With r2SCAN+rVV10, we obtain for Au1 K1 Sn2 [I-42m, No. 121] a crystallographic density D<sub>x</sub> of 5.42 g/cc, a ΔE vs. competing phases of 88 meV/atom and a cohesive energy (E<sub>coh</sub>) of 3.11 eV per atom.
Calculations on Ba1 Fe2 S3 [Cmcm, No. 63] with DFT (PBEsol) yield a crystallographic density D<sub>x</sub> of 5.09 g/cc and an electronic density of states at the Fermi level N(E<sub>F</sub>) of 0.32 per eV per atom.
Calculations on RbFe2O4 [I-4] with DFT (r2SCAN) yield a crystallographic density D<sub>x</sub> of 3.55 g/cc and a cohesive energy (E<sub>coh</sub>) of 4.66 eV per atom.
Calculations on Cs1 Re1 Se3 W2 [P2<sub>1</sub>/m, No. 11] with DFT (PBE) yield a crystallographic density D<sub>x</sub> of 8.11 g/cc, a cohesive energy (E<sub>coh</sub>) of 5.20 eV per atom and an electronic density of states at the Fermi level N(E<sub>F</sub>) of 0.70 per eV per atom.